DFT results

Compound & Symmetry & System & Theory & Largest wavenumber from the one-atom partial Hessian (rest of the lattice frozen) [1/cm] & Einstein wavenumber along the intermediate principal axis (all other atoms fixed) [1/cm] & Lowest principal Einstein frequency of the atom with the rest of the lattice held fixed [1/cm] \\
\hline
4H-SiC & #186 & complex of substitutional vanadium on the silicon site and substitutional phosphorus on the carbon site, 4H polytype, charge 0, C3v symmetry, atom: the defect's P, with 3 Si and 1 V as neighbours & r²SCAN & 460 & 458 & 442 \\